## Cu₃AgI₄ [P4̄3m]
PBE0 results
remark: doubtful: it includes the strain energy of another functional's geometry
energy relative to the composition-weighted average of CuI and AgI in their F4̄3m forms: 9.114 meV atom⁻¹